Simulation summary

At the mBJ level, Sr3SnTe4 in Pmm2 (+2% uniaxial strain along [001]) shows a calculated direct band gap of 1.183 eV.

According to evGW0@r2SCAN, CdPbSe$_{2}$ in P3m1, trigonal has a calculated direct band gap of 1.904 eV.

According to BEEF-vdW, C$_{9}$H$_{7}$As$_{3}$ in P$\bar{1}$, triclinic has a calculated direct band gap of 0.797 eV.

According to r²SCAN, CdGa4P4S in R3m (+0.75% biaxial strain in the (10-10) plane) has a calculated direct band gap of 1.803 eV.

At the DD-PBE0 level, C22H32O4 in P-1 shows a calculated direct band gap of 5.898 eV.

At the mBJ level, Ti$_{2}$Sc$_{2}$O$_{7}$ in Fd$\bar{3}$m, cubic shows a calculated direct band gap of 3.657 eV.

According to PBEsol0, cubic perovskite TiBaO$_{3}$ has a calculated direct band gap of 3.947 eV. As measured, TiBaO3 (Pm-3m) has a band gap of 3.41 eV (thermal gap from high-temperature equilibrium conductivity (above 600 C), conductivity minimum vs PO2).

According to HSE, AlGeTe$_{3}$ in P$\bar{3}$1m, trigonal has a calculated direct band gap of 1.770 eV.

According to SCAN0, SiSe$_{2}$ in Ibam, orthorhombic (under uniaxial strain of -1.5% in the [100] direction) has a calculated direct band gap of 4.054 eV.

At the GLLB-SC level, CTl$_{4}$Cl$_{6}$O in R3m, rhombohedral shows a calculated direct band gap of 1.906 eV.

According to DD-r2SCANH, BiAgRbCs in P2$_{1}$/m, monoclinic has a calculated direct band gap of 1.621 eV.

According to HSE06+D3, GeH$_{3}$Cl in Cmc2$_{1}$, orthorhombic (+2% biaxial strain parallel to (001)) has a calculated direct band gap of 6.315 eV, a directionally averaged hole effective mass (harmonic mean) of 1.585 m₀, a strain energy per atom of 0.194 meV atom⁻¹ and a half-trace of the in-plane stress tensor (compression negative) of 0.193 GPa.